Calculated properties

compound	symmetry	system	theory	remark	result
monoclinic TiZr2TaSe8 (titanium zirconium tantalum selenide)	C2/m, no. 12	neutral Se vacancy (site 3 of 4), 24-atom supercell	rVV10	-	density of states within about 0.4 eV of the Fermi energy 0.417 states/eV per atom
Zr2NiAl8	P4/mmm	-	HSE06	-	density of states within about 0.4 eV of the Fermi energy 0.302 states/eV per atom
hexagonal Hf6Zr2Mn intermetallic	P-62m, no. 189	Ta incorporated on the Zr sublattice, 1-in-6 replacement	HSE06	doubtful: it includes the strain energy of another functional's geometry	substitution energy E_sub 0.17 eV
Cu2ZnSnS4	I-42m	Fe substituting for Zn, 1 in 4	HSE06	-	substitution energy E_sub 0.15 eV
rhombohedral MgCN2	R-3m, no. 166	Se incorporated on the Mg sublattice, dopant: Se, 25%	PBEsol	-	computed largest energy gap near the Fermi level 0.890 eV; computed gap between the highest occupied and lowest unoccupied levels 0.890 eV
monoclinic Ta2TiNb3Pt2 intermetallic	C2, no. 5	-	MS2	-	density of states within about 0.4 eV of the Fermi energy 0.830 states/eV per atom
tetragonal CaPdAuAg intermetallic	I-4m2, no. 119	(100) face, t_film = 6.3 Å	r2SCAN	-	mean nearest-neighbour (NN) spacing 2.866 Å; separation of the film's two opposite outermost atomic planes 4.733 Å; shortest nearest-neighbor distance 2.743 Å
Ba3Sb2P	P-62m	-	PBEsol	-	elastic constant C13 23.26 GPa; elastic constant C33 54.79 GPa; elastic constant C44 20.99 GPa; polycrystalline Poisson's ratio ν (Hill average) 0.298
Ba2PdGe	R3m	-	HSE06	-	computed band gap 0.00 eV
Ge3As2P	C2/m	sheet, 1 layer	HSE06+D3(BJ)	-	computed band gap 2.31 eV
hexagonal CuLa3GeS7	P63, no. 173	Zn incorporated on the Cu sublattice, 1-in-4 replacement	r2SCAN	-	unit cell dimension a 10.40 Å; c 5.898 Å; average nearest-neighbor distance at the 3-coordinate dopant site 2.271 Å; lattice volume change on a per-atom basis 0.321 %
monoclinic MgCdZn2Te4 (magnesium cadmium zinc telluride)	Pm, no. 6	neutral antisite Zn on the Cd sublattice, 32-atom cell, chemical potentials of the pure elements	HSE06	doubtful: it includes the strain energy of another functional's geometry	energy of formation -0.09 eV
rhombohedral Ta7Cr6 intermetallic	R-3m, no. 166	-	HSE06	doubtful: it includes the strain energy of another functional's geometry	heat of formation 0.45 eV atom⁻¹
Rh3Co4	R-3m	-	r2SCAN+rVV10	-	computed band gap 0.00 eV
tetragonal Sc9ZrAl2 intermetallic	P4/mmm, no. 123	Ga incorporated on the Al sublattice, 1-in-4 replacement	PET-MAD-S 1.6 (machine-learned potential)	-	substitution energy E_sub -0.37 eV
La6CSb2	-	(111) film, about 12 Å thick (on the ordered crystal's own axes), with Sm for the outermost La	PBEsol	-	mean nearest-neighbour (NN) spacing 2.694 Å; distance between the outermost atomic planes 8.525 Å; separation between a replacement atom and the closest atom in the rest of the thin film 2.404 Å